Formula; Symmetry; System; Method; Remark; Result
neutral Lu atom interacting with a neutral Pb atom in vacuum; -; lowest electronic state found, interaction energy divided by the bare nuclear Coulomb repulsion; scalar-relativistic r²SCAN; not checked against measurements; "screening function (1 Å apart) 0.00393; screening function (1.1 Å apart) 0.00277"
wurtzite GaN; P6₃mc, hexagonal; nearest-neighbor Al(Ga)–B(Ga) pair, charge +1, spin 1/2, about Cs symmetry, nucleus: Al with 4 N at 1.88 to 1.89 Å, part of the defect, 1.89 Å from the atom with the most spin; r²SCAN on HSE06 geometries; -; "quadrupole coupling eQVzz/h of ²⁷Al 3.90 MHz; net spin on the atom (in its Voronoi cell) -0.003 electrons"
GaSb; F4̄3m, cubic; pure shear stress on the (111) plane in the [112̄] direction; RPBE; the same calculation in r2SCAN missed its lab check; ideal shear strength (first peak of the true stress) 3.39 GPa
the reaction Ru(CH2CHCHCH2)(CO)3* → Ru(CH2CHCHCH)(CO)3* + H* on Ru(0001) precovered with 10.1 O per nm²; -; 1.59 nm² cell; harmonic transition-state theory on optB88-vdW//rev-vdW-DF2; "the same calculation in rev-vdW-DF2 missed its lab check on clean surfaces' barriers; may be too fast, as any rise to the separated fragments isn't counted"; log10 of the reaction probability per collision from the gas (300 °C, if the layer doesn't block it) -3.7